potassium gallium bromide (K₄GaBr₅) (I4, #79); HSE06; calculated band gap Eg 4.32 eV
MgNb2O5 (Cmcm), on the lattice of MgTi2O5; HSE06; calculated band gap Eg 1.23 eV
In3AlAs2Sb2 (Cmm2); HSE06; calculated band gap Eg 0.53 eV
ordered Sn₀.₁Ge₀.₃Si₀.₆ (I-4m2, #119); r2SCAN+rVV10+SOC; calculated band gap Eg 0.36 eV
sodium silver indium chloride (NaAg₂InCl₆) (R3, #146); evGW0@r2SCAN; calculated band gap Eg 4.35 eV
Pd-Hf compound Pd₃Hf (Pm-3m, #221); HSE06; calculated band gap Eg 0.00 eV
B19 MoRh (Pmma), +4.5% shear strain between [100] and [001]; r2SCAN; calculated band gap Eg 0.00 eV; vs lab value: unstrained MoRh (phase not stated): band gap = 0 eV (a metal, no gap)
Ta-Ru-Al compound TaRu₃Al₂ (Cmmm, #65); PBEsol; calculated band gap Eg 0.00 eV